Computed values

When C14H8Se2 [Pbca, orthorhombic] (pressure: 1 GPa) is calculated with HISS, the effective mass of electrons is 1.82 m_0. When GaSeTe [P1, triclinic] is calculated with HISS (remark: doubtful), the effective mass of electrons is 0.36 m_0. We ran PBEsol+D3 on AsOF [Cc] (+3% biaxial strain in the (100) plane, other dimensions held) and found that its effective mass of electrons is 0.86 m_0. When SnBr2 [Pnma, orthorhombic] (uniaxial ε_[001] = +3%, ε_⊥ = 0) is calculated with LDA, the effective mass of electrons is 0.45 m_0. When BiPSe3 [P21/m, monoclinic] (at the lattice parameters of BiAsSe3) is calculated with PBEsol (remark: doubtful: the gap is so narrow that the bands may be inverted), the effective mass of electrons is 0.15 m_0. We ran optB88-vdW on Zr2TiS6 [P-31c] and found that its effective mass of electrons is 0.65 m_0. When ordered In0.5Al0.5Se [I-42d, tetragonal] (pressure: 0.5 GPa) is calculated with PBEsol, the effective mass of electrons is 0.30 m_0. When PbZrSi2O7 [C2, monoclinic] is calculated with vdW-DF, the effective mass of electrons is 1.20 m_0.